Computed values

Compound & Theory & Remark & Cahill minimum lattice thermal conductivity at 300 K [W/mK] & Cahill–Pohl κ$_{min}$ in the high-temperature limit [W/mK] & Longitudinal wave velocity [km s⁻¹] & Transverse sound speed c$_{T}$ [km s⁻¹] \\
\hline
melt-quenched amorphous C-H (47 at.% H, balance C, 1.947 g/cm3) & r2SCAN+rVV10 & a learned potential made the glass; the glass is under strong stress & 2.0 & 3.7 & 10.5 & 5.56 \\
amorphous As5S85Se10 & r2SCAN+rVV10 & a learned potential made the glass; its conductivities tend to be high & 0.29 & 0.30 & 2.41 & 1.26 \\
melt-quenched amorphous Si–C (74 at.% Si and 26 at.% C, 2.414 g/cm3) & r2SCAN+rVV10 & a learned potential made the glass & 1.2 & 1.6 & 8.37 & 5.21 \\
melt-quenched amorphous silicon-carbon (60 at.% Si and 40 at.% C, 2.266 g/cm3) & r2SCAN+rVV10 & a learned potential made the glass & 1.3 & 1.6 & 8.14 & 5.29 \\
melt-quenched amorphous Si$_{0.84}$Ba$_{0.16}$O$_{1.84}$ & r2SCAN+rVV10 & a learned potential made the glass & 0.86 & 0.94 & 4.77 & 2.79 \\
amorphous Zr90Ge5Hf5 oxide & r2SCAN+rVV10 & a learned potential made the glass & 1.1 & 1.3 & 5.93 & 3.04 \\
melt-quenched amorphous Sn$_{0.64}$Ga$_{0.27}$Mg$_{0.09}$O$_{1.775}$ & r2SCAN+rVV10 & a learned potential made the glass & 1.0 & 1.1 & 5.39 & 2.83 \\
melt-quenched amorphous Ge$_{0.4}$Sb$_{0.14}$Te$_{0.46}$ & r2SCAN+rVV10 & a learned potential made the glass; its conductivities tend to be high & 0.30 & 0.30 & 2.55 & 1.40 \\
melt-quenched amorphous Ge$_{0.34}$Sb$_{0.13}$Te$_{0.23}$Se$_{0.3}$ & r2SCAN+rVV10 & a learned potential made the glass; its conductivities tend to be high & 0.29 & 0.30 & 2.48 & 1.36 \\
melt-quenched amorphous La$_{0.38}$Ti$_{0.33}$Zr$_{0.29}$O$_{1.81}$ & r2SCAN+rVV10 & a learned potential made the glass & 0.91 & 1.0 & 5.28 & 2.66 \\
melt-quenched amorphous Sn$_{0.53}$Si$_{0.27}$Ga$_{0.2}$O$_{1.9}$ & r2SCAN+rVV10 & a learned potential made the glass & 0.97 & 1.1 & 5.16 & 2.79 \\
amorphous Ge35Sb15S50 & r2SCAN+rVV10 & a learned potential made the glass; its conductivities tend to be high & 0.40 & 0.41 & 2.99 & 1.70 \\